DFT results

- MgHg<sub>4</sub>SeTe<sub>4</sub> (No. 44): r2SCAN+rVV10 formation energy from the elements -0.4 eV per atom
- SrPd<sub>2</sub>SiAs (No. 107): PBEsol formation energy from the elements -0.8 eV per atom
- RuIr<sub>3</sub>O<sub>8</sub> (No. 148): HSE06 (remark: doubtful: it includes the strain energy of another functional's geometry) formation energy from the elements -0.7 eV per atom
- Nb<sub>6</sub>MoSn (No. 200): MS1 formation energy from the elements -0.1 eV per atom
- InScO<sub>3</sub> (No. 155): PBEsol formation energy from the elements -2.6 eV per atom
- BaCaBiSbO6 (R3): PBEsol formation energy from the elements -2.1 eV per atom
- Rh<sub>2</sub>Al<sub>3</sub> (No. 164): HSE06 formation energy from the elements -1.0 eV per atom
- Sr<sub>2</sub>Ca (No. 139): MACE-MPA-0 (machine-learned potential) formation energy from the elements 0.0 eV per atom